Calculated properties

- 3C-SiC, V_Si–H_i center, 3C stacking, S = 1 center with charge -1, roughly C_3v-symmetric: DD-PBE0 on HSE06 geometries summed spin population Σρ(C) 1.87 electrons, summed spin population Σρ(H) 0.04 electrons, summed spin population Σρ(Si) 0.10 electrons